Calculated properties

We ran r²SCAN+rVV10 on tetragonal Ba5Sb3O in No. 140 and found that its m_e* (∥ ab) is 1.2 mₑ and its electron m* (∥ c) is 33 mₑ.

When hexagonal MoCrGaC in No. 187 is calculated with DFT-r2SCAN, the relative change in magnetic moment per unit volumetric strain, (dM/M)/(dV/V) is 1.49 and the bulk modulus of elasticity is 178 GPa.

We ran DFT-r2SCAN on hexagonal HfZrCSb in No. 186 and found that its V_zz(Hf) is 6.72 ×10²¹ V/m², its EFG asymmetry (Hf) is 0.00, its magnitude of e²qQ/h at the Hf site is 548 MHz, its max. NQR freq. (Hf) is 117 MHz, its V_zz(Zr) is 2.49 ×10²¹ V/m² and its EFG asymmetry (Zr) is 0.00.

When SrFeAl11 in C2/m is calculated with DFT-r2SCAN, the elastic stiffness constant C11 is 155 GPa, the elastic stiffness constant C12 is 42.6 GPa, the elastic stiffness constant C13 is 52.9 GPa, the elastic stiffness constant C22 is 150 GPa, the elastic stiffness constant C23 is 55.8 GPa and the elastic stiffness constant C33 is 96.4 GPa.

We ran r²SCAN + SOC on Ga4AlSb5 in R3m and found that its r2SCAN-calculated gap including spin-orbit effects is 0.41 eV. As measured, Al0.2Ga0.8Sb (alloy, F-43m) has a band gap of 0.94 eV (300 K, cast ingot, p-type 8.6e17 to 2.8e18 cm-3, optical).

We ran r²SCAN shifted to the HSE06 gap on stibiotantalite (TaSbO4) and found that its refractive index n along [100] at λ = 589 nm is 2.37, its b-axis refractive index at 589 nm is 2.27 and its n_c(589 nm) is 2.31. When it is measured, the refractive index is 2.45 (stibiotantalite, at 589 nm, greatest principal value) and the refractive index is 2.37 (stibiotantalite, at 589 nm, least principal value).

We ran DFT-r2SCAN on monoclinic La4RhSn2 in No. 11 and found that its calculated electronic band gap E_g with SOC included is 0.00 eV.

When hexagonal LaYRh4Sn2 in No. 187 is calculated with DFT-r2SCAN, the resistivity–mean free path product along the worst axis is 24.9 ×10⁻¹⁶ Ω m².

When monoclinic Nb2MoO6 in No. 12 is calculated with r²SCAN+U, the magnitude of e²qQ/h at the Mo site is 2.73 MHz and the max. NQR freq. (Mo) is 0.756 MHz.

We ran DFT-r2SCAN on trigonal Cs2NaVH6 in No. 164 and found that its average QTAIM atomic volume of Cs is 42.1 Å^3, its average QTAIM atomic volume of Na is 10.2 Å^3, its average QTAIM atomic volume of V is 11.2 Å^3 and its average QTAIM atomic volume of H is 15.5 Å^3.

We ran DFT-r2SCAN on Sr3TaO6 in P21/c and found that its total magnetic moment per atom is 0.10 μB per atom.

We ran DFT-r2SCAN on Zr2Pd3 in Cmcm and found that its calculated E_gap is 0.00 eV.

We ran r²SCAN+U on rhombohedral Na3U4O12 in No. 148 and found that its maximum local spin magnetic moment μ_spin within a sphere is 0.92 μB.

When Ba2NiBi5 in I4mm is calculated with r²SCAN+rVV10, the shortest Ni–Bi bond length is 2.61 Å and the shortest Ba–Bi bond length is 3.56 Å.

We ran DFT-r2SCAN on γ-Au9In4 and found that its N(E_F) with SOC is 0.14 per eV per atom.

We ran DFT-HSE06 on tetragonal Cs2FeF5 in No. 123 and found that its calculated E_gap is 4.90 eV.